{"formula": "hexagonal CaHgSn", "sg": "P63mc, no. 186", "case": "CB electrons", "xc": "HSE06 with spin–orbit coupling", "Seebeck coefficient at 300 K (doping 1e+18 per cm³) [μV/K]": -31, "Seebeck coefficient at 300 K (doping 1e+19 per cm³) [μV/K]": -32, "Seebeck coefficient at 300 K (doping 1e+20 per cm³) [μV/K]": -38, "Seebeck coefficient at 300 K (doping 1e+21 per cm³) [μV/K]": -34}
{"formula": "LaInO3", "sg": "Imma", "case": "holes", "xc": "r2SCAN with spin–orbit coupling", "Seebeck coefficient at 300 K (doping 1e+18 per cm³) [μV/K]": 611, "Seebeck coefficient at 300 K (doping 1e+19 per cm³) [μV/K]": 414, "Seebeck coefficient at 300 K (doping 1e+20 per cm³) [μV/K]": 222, "Seebeck coefficient at 300 K (doping 1e+21 per cm³) [μV/K]": 91}
{"formula": "CaO", "sg": "Pm-3m", "case": "electrons", "xc": "r2SCAN with spin–orbit coupling", "Seebeck coefficient at 300 K (doping 1e+18 per cm³) [μV/K]": -531, "Seebeck coefficient at 300 K (doping 1e+19 per cm³) [μV/K]": -334, "Seebeck coefficient at 300 K (doping 1e+20 per cm³) [μV/K]": -152, "Seebeck coefficient at 300 K (doping 1e+21 per cm³) [μV/K]": -43}
{"formula": "monoclinic BaAsS3", "sg": "P21/c, no. 14", "case": "mobile holes (h⁺)", "xc": "HSE06 with spin–orbit coupling", "Seebeck coefficient at 300 K (doping 1e+18 per cm³) [μV/K]": 696, "Seebeck coefficient at 300 K (doping 1e+19 per cm³) [μV/K]": 498, "Seebeck coefficient at 300 K (doping 1e+20 per cm³) [μV/K]": 303, "Seebeck coefficient at 300 K (doping 1e+21 per cm³) [μV/K]": 124}
{"formula": "triclinic Ba3SrCa2W2O12", "sg": "P1, no. 1", "case": "CB electrons", "xc": "HSE06 with spin–orbit coupling", "Seebeck coefficient at 300 K (doping 1e+18 per cm³) [μV/K]": -593, "Seebeck coefficient at 300 K (doping 1e+19 per cm³) [μV/K]": -397, "Seebeck coefficient at 300 K (doping 1e+20 per cm³) [μV/K]": -214, "Seebeck coefficient at 300 K (doping 1e+21 per cm³) [μV/K]": -72}
{"formula": "monoclinic LaMoN3", "sg": "C2/c, no. 15", "case": "CB electrons", "xc": "HSE06 with spin–orbit coupling", "Seebeck coefficient at 300 K (doping 1e+18 per cm³) [μV/K]": -654, "Seebeck coefficient at 300 K (doping 1e+19 per cm³) [μV/K]": -456, "Seebeck coefficient at 300 K (doping 1e+20 per cm³) [μV/K]": -264, "Seebeck coefficient at 300 K (doping 1e+21 per cm³) [μV/K]": -92}
{"formula": "trigonal Sc2AlF9", "sg": "P-3m1, no. 164", "case": "CB electrons", "xc": "r2SCAN with spin–orbit coupling", "remark": "The electrons are so heavy that they may hop rather than move in bands, which the calculation assumes", "Seebeck coefficient at 300 K (doping 1e+18 per cm³) [μV/K]": -828, "Seebeck coefficient at 300 K (doping 1e+19 per cm³) [μV/K]": -630, "Seebeck coefficient at 300 K (doping 1e+20 per cm³) [μV/K]": -432, "Seebeck coefficient at 300 K (doping 1e+21 per cm³) [μV/K]": -235}
{"formula": "triclinic AgCN4H4", "sg": "P-1, no. 2", "case": "mobile holes (h⁺)", "xc": "HSE06 with spin–orbit coupling", "Seebeck coefficient at 300 K (doping 1e+18 per cm³) [μV/K]": 590, "Seebeck coefficient at 300 K (doping 1e+19 per cm³) [μV/K]": 392, "Seebeck coefficient at 300 K (doping 1e+20 per cm³) [μV/K]": 199, "Seebeck coefficient at 300 K (doping 1e+21 per cm³) [μV/K]": 53}
{"formula": "triclinic NbSbF10", "sg": "P-1, no. 2", "case": "mobile holes (h⁺)", "xc": "r2SCAN with spin–orbit coupling", "remark": "The holes are so heavy that they may hop rather than move in bands, which the calculation assumes", "Seebeck coefficient at 300 K (doping 1e+18 per cm³) [μV/K]": 778, "Seebeck coefficient at 300 K (doping 1e+19 per cm³) [μV/K]": 580, "Seebeck coefficient at 300 K (doping 1e+20 per cm³) [μV/K]": 381, "Seebeck coefficient at 300 K (doping 1e+21 per cm³) [μV/K]": 182}
{"formula": "triclinic K2CaV2O7", "sg": "P-1, no. 2", "case": "mobile holes (h⁺)", "xc": "HSE06 with spin–orbit coupling", "remark": "The holes are so heavy that they may hop rather than move in bands, which the calculation assumes", "Seebeck coefficient at 300 K (doping 1e+18 per cm³) [μV/K]": 713, "Seebeck coefficient at 300 K (doping 1e+19 per cm³) [μV/K]": 514, "Seebeck coefficient at 300 K (doping 1e+20 per cm³) [μV/K]": 316, "Seebeck coefficient at 300 K (doping 1e+21 per cm³) [μV/K]": 118}
{"formula": "orthorhombic Ag4Bi2O5", "sg": "Pnna, no. 52", "case": "mobile holes (h⁺)", "xc": "r2SCAN with spin–orbit coupling", "Seebeck coefficient at 300 K (doping 1e+18 per cm³) [μV/K]": 698, "Seebeck coefficient at 300 K (doping 1e+19 per cm³) [μV/K]": 500, "Seebeck coefficient at 300 K (doping 1e+20 per cm³) [μV/K]": 303, "Seebeck coefficient at 300 K (doping 1e+21 per cm³) [μV/K]": 116}
{"formula": "orthorhombic YbIn2Se4", "sg": "Cccm, no. 66", "case": "CB electrons", "xc": "r2SCAN with spin–orbit coupling", "remark": "The undoped crystal's own electrons and holes change the coefficient by 10 μV/K or more up to 10²⁰ per cm³ at 300 K, up to 10²¹ at 600 K and up to 10²¹ at 900 K, and the second set's often at heavier doping and lower temperature too. Those values hang on the overlap, and on giving electrons and holes the same relaxation time. r2SCAN can close a real gap. HSE06 gives these bands a gap of 0.88 eV", "Seebeck coefficient at 300 K (doping 1e+18 per cm³) [μV/K]": -98, "Seebeck coefficient at 300 K (doping 1e+19 per cm³) [μV/K]": -98, "Seebeck coefficient at 300 K (doping 1e+20 per cm³) [μV/K]": -95, "Seebeck coefficient at 300 K (doping 1e+21 per cm³) [μV/K]": -53}